Nb2S2TeSe [R3m, No. 160], +1.5% biaxial (0001) strain at constant perpendicular cell length; LDA; electronic density of states near the Fermi level (within about 0.4 eV) 0.738 states/eV per atom
hafnium molybdenum oxide HfMoO5 [Pm, No. 6], [100] axis strained uniaxially by -3%; PET-MAD-S 1.6+D3(BJ) (machine-learned potential); energy difference ΔE with respect to the unstrained lattice 5.226 meV per atom; σ (uniaxial, tension positive) -4.202 GPa
yttrium gallium oxide YGaO3 [C2/m, No. 12]; GGA-PBEsol; volume per atom 12.4 Å^3/atom
GaAl2B3N6 [P3m1, No. 156]; GGA-PBEsol; calculated E_g^dir 3.580 eV
hexagonal InGaO3 [P63/mmc, No. 194]; PBE0@PBE; calculated E_gap 3.86 eV [lab value: InGaO3 (β-Ga2O3 type, C2/m): band gap = 3.3 eV (approximate)]
CsH2PO4 [P21/m, No. 11]; GGA-PBEsol; calculated E_g^dir 5.405 eV
Ca2In2O5 [Ima2]; LDA; calculated E_gap 0.98 eV
copper gallium tin oxide CuGaSn2O6 [R3, No. 146]; GGA-PBEsol (remark: doubtful); electronic density of states near the Fermi level (within about 0.2 eV) 0.165 states/eV per atom